Simulation summary

dried amorphous SiO₂ surface exposing strained Si sites (free OH density 1.4 nm⁻²), GeCl4 adsorbed, 1.45 nm² cell
functional: optB88-vdW//r2SCAN+rVV10
remark: not checked against measurements; one patch of a glass that a learned potential made; the slab has a lower form
adsorption energy for molecular (undissociated) adsorption, negative if favourable: -0.74 eV

reaction MoCp2* → Mo(Cp)* + (Cp)* on Mo(321)
functional: r2SCAN+rVV10//rev-vdW-DF2
remark: this method puts whole depositions too far uphill
reaction energy with each species adsorbed separately: -0.46 eV

Re(0001) + 3.8 Cl nm⁻² (terrace), etch step *ReCl3 + *Cl → ReCl4(g) (the Re is an adatom, and takes Cl from the terrace), 1.05 nm² cell
functional: r2SCAN+rVV10
remark: not checked against measurements; the open-shell product is less sure
reaction energy with the separated products as the final state: 5.66 eV
product desorption energy, starting from its lowest-energy adsorption mode found: 5.36 eV

MgO [Fm-3m], Cl on O's site next to a vacancy of O, in the lowest form on its migration path
functional: DFT (PBEsol)
remark: a rival form or path lies close; not checked against measurements
lowest principal value of the force dipole tensor at defect charge q = +3, Fermi level at the top of the valence band (positive when it dilates the crystal): 22.0 eV
middle eigenvalue of the elastic dipole tensor, charge state +3, EF at the valence band maximum (positive for lattice expansion): 22.6 eV
P1 in the +3 charge state for EF = Ev (elastic dipole principal values ordered P1 ≥ P2 ≥ P3, positive for dilatation of the crystal): 25.6 eV

cadmoselite (CdSe), Coᵢ defect
functional: r2SCAN+rVV10 with HSE06 band edges
remark: a lower state may be missing; such peaks were too low in GaN
peak photon energy emitted if electron capture by the +2 charge state is radiative: 0.71 eV

N_O defect in a-Ga-Zn-O (Ga/Zn = 1/2), charge 0, with N bonded to Zn at 1.88 Å, Ga at 1.94 Å, Zn at 1.99 Å
functional: DFT (r2SCAN)
remark: a learned potential made the glass
net atomic charge of that N from Bader analysis: -1.13 e

the gas-phase dissociative ionization e⁻ + RhMeCl2 → RhCl2 + CH3⁺ + 2 e⁻
functional: r2SCAN-D4//ωB97X-D3(BJ)
remark: not checked against measurements; a ground state's spin is unsure
thermochemical onset at 0 K: 12.27 eV

fluorinated anatase TiO2(101), with 10.3 F per nm², reaction Ti(hfac)3* + F* → Ti vacancy + TiF(hfac)3(g) at a top Ti atom (originally bonded to 4 O and 2 F), 1.16 nm² cell
functional: ωB97M-V//r2SCAN+rVV10
remark: not checked against measurements; a state may be metastable; crowded by its periodic images; the last uptake includes an O atom's return to its site
etch product desorption energy: 2.57 eV

decomposition of surface-bound CH to atomic C and H on the aluminum-terminated (110) facet of Al₃Ta
functional: RPBE//rev-vdW-DF2
remark: not checked against measurements
reaction energy with each species adsorbed separately: 1.27 eV

InGaZnO₄ quenched into the amorphous state at 270 K ps⁻¹, O atom (bonded to 2 In and 2 Zn; 3.45 Å from the defect) at interstitial H (charge -1; as H on metal; nearest metals Ga at 1.6 Å, Zn at 2.5 Å, Zn at 2.8 Å, Ga at 3.1 Å and Ga at 3.2 Å)
functional: DFT (r2SCAN)
remark: such values missed their lab check; a learned potential made the glass; usually not the lowest form at this charge
oxygen-17 quadrupolar coupling C_Q: 2.17 MHz
quadrupolar asymmetry: 0.76

bare β-Ga2O3(010), C atom (in C5HF6O2; bonded to O and 2 C, and to O of the surface) of reacted hexafluoroacetylacetone (enol) (split into C5HF6O2 (on Ga and O) and H (on O)), coverage 0.73 per nm²
functional: HSE06 ΔSCF on r2SCAN+rVV10 geometries
remark: not checked against measurements; the surface is metastable, as it has a lower form; other products may be lower
BE(C 1s) minus that of C bonded to O and 2 C in H(hfac) gas with non-H neighbors at 1.23, 1.43 and 1.54 Å: -0.35 eV

CH₃/IrSi(011), Si-terminated, axes b < a < c
functional: rev-vdW-DF2
remark: this method missed its lab check
adsorption energy, with more negative values meaning stronger binding: -2.70 eV
formation energy relative to CH₄(g) and H₂(g): -0.24 eV

Al(CH₃)* → Al* + CH₃* on the Al/Sc-terminated Al₃Sc(111) surface
functional: rev-vdW-DF2
remark: a stray imaginary mode, so a lower structure may lie near
Al-C bond length in the transition state (breaking bond): 3.01 Å
imaginary frequency of the transition state (magnitude, rigid slab): 130 cm-1
q_Bader(ads) at the TS: -0.41 e
ΔZPE‡ (forward): -0.09 eV

wurtzite GaN [No. 186], Ni_Ga defect, net spin 3 μB at charge 0 and 2 μB at charge -1
functional: DD-r2SCAN + one-dimensional multiphonon theory with HSE06 coupling
remark: from an extrapolated curve; such values missed their lab check badly, and real capture can be far faster
direct multiphonon electron capture cross-section at 300 K, charge state 0: 3.4e-22 cm²

gaseous WCp(CO)2, name: dicarbonyl(cyclopentadienyl)tungsten
functional: r2SCAN-D4//ωB97X-D3(BJ)
remark: a ground state's spin is unsure
ΔE_elec (doublet − quartet): -0.02 eV

the gas-phase reaction CH3C(CH2)NH2 → CH2CCH2 + NH3
functional: ωB97M-V//PBE0-D3(BJ)
remark: not checked against measurements
298 K enthalpy of reaction: 129.7 kJ mol⁻¹